Simulation summary

[r2SCAN] Hf2Ti3C4 (C2/m): hyperbolic window width ΔE = 0.00 eV, CIE 1976 a,b chroma = 1, lightness L* = 72, redness (a*) = 0.00, b* color value (+ yellow, − blue) = -1, smallest principal value of ħω_p = 2.47 eV
[r2SCAN+rVV10] SmSnBi (Cmcm): hyperbolic window width ΔE = 0.00 eV, CIE 1976 a,b chroma = 5, lightness L* = 77, redness (a*) = 5, b* color value (+ yellow, − blue) = 2, smallest principal value of ħω_p = 2.65 eV